formula	symmetry	theory	result	experiment
CaNi3	R-3m	revTPSS	D_calc 6.45 g/cc; density of states at the Fermi energy 0.70 per eV per atom	-
LiMgBN2	I-4m2	r2SCAN	D_calc 1.85 g/cc; decomposition energy (negative if stable) -17 meV atom⁻¹; crystal binding energy relative to isolated atoms 4.89 eV per atom	LiMgBN2 (tetragonal): density = 1.81 g/cm³ (X-ray density)
Mg2Ni3Zn	R-3m, rhombohedral	r2SCAN	D_calc 5.97 g/cc; decomposition energy (negative if stable) 5 meV atom⁻¹; crystal binding energy relative to isolated atoms 3.35 eV per atom; density of states at the Fermi energy 0.73 per eV per atom	-
CrTa3S6	P6322, hexagonal	r2SCAN+rVV10	D_calc 7.56 g/cc; decomposition energy (negative if stable) -29 meV atom⁻¹; crystal binding energy relative to isolated atoms 6.01 eV per atom; density of states at the Fermi energy 0.15 per eV per atom	-
MgTa2N3	P63/mcm	r2SCAN	D_calc 11.60 g/cc; decomposition energy (negative if stable) -64 meV atom⁻¹; crystal binding energy relative to isolated atoms 6.74 eV per atom; density of states at the Fermi energy 0.00 per eV per atom	-
Ba3InN	Amm2, orthorhombic	r2SCAN	D_calc 5.01 g/cc; decomposition energy (negative if stable) 62 meV atom⁻¹; crystal binding energy relative to isolated atoms 3.20 eV per atom; density of states at the Fermi energy 0.35 per eV per atom	-
BaAuO2	C2/m, monoclinic	r2SCAN	D_calc 8.42 g/cc; decomposition energy (negative if stable) 54 meV atom⁻¹; crystal binding energy relative to isolated atoms 4.42 eV per atom	-
GeSiTe3	P-31m, trigonal	r2SCAN	D_calc 5.31 g/cc; decomposition energy (negative if stable) 29 meV atom⁻¹; crystal binding energy relative to isolated atoms 3.14 eV per atom; density of states at the Fermi energy 0.48 per eV per atom	-
Ag2MgSiTeSe3	Cm, monoclinic	r2SCAN	D_calc 4.95 g/cc; decomposition energy (negative if stable) 85 meV atom⁻¹; crystal binding energy relative to isolated atoms 3.27 eV per atom	-
InTa2Se4	P-6m2, hexagonal	r2SCAN	D_calc 7.94 g/cc; decomposition energy (negative if stable) 26 meV atom⁻¹; crystal binding energy relative to isolated atoms 4.85 eV per atom; density of states at the Fermi energy 0.38 per eV per atom	-
orthorhombic BaZn2As2	-	r2SCAN	D_calc 5.99 g/cc; decomposition energy (negative if stable) -113 meV atom⁻¹; crystal binding energy relative to isolated atoms 2.98 eV per atom	-
CaLa2Cu2O6	I4/mmm, tetragonal	r2SCAN+U	D_calc 6.37 g/cc; decomposition energy (negative if stable) 11 meV atom⁻¹	-
Na2Pd3Sn5	Cmc21, orthorhombic	r2SCAN	D_calc 7.33 g/cc; decomposition energy (negative if stable) 40 meV atom⁻¹; crystal binding energy relative to isolated atoms 3.47 eV per atom; density of states at the Fermi energy 0.39 per eV per atom	-
Sc3CuO	Cmcm	r2SCAN	D_calc 4.44 g/cc; decomposition energy (negative if stable) 60 meV atom⁻¹; crystal binding energy relative to isolated atoms 5.18 eV per atom; density of states at the Fermi energy 0.93 per eV per atom	-
Sm2Pd3Si5	Ibam, orthorhombic	r2SCAN	D_calc 7.33 g/cc; decomposition energy (negative if stable) -2 meV atom⁻¹; density of states at the Fermi energy 0.23 per eV per atom	-
ScTaGe	P4/nmm, tetragonal	r2SCAN	D_calc 8.72 g/cc; decomposition energy (negative if stable) -8 meV atom⁻¹; crystal binding energy relative to isolated atoms 5.96 eV per atom; density of states at the Fermi energy 0.45 per eV per atom	-